Computed values

According to DFT-r2SCAN, ScSb₂O₄Cl (space group P4/mmm, no. 123) has an elastic Debye temperature of 419.4 K.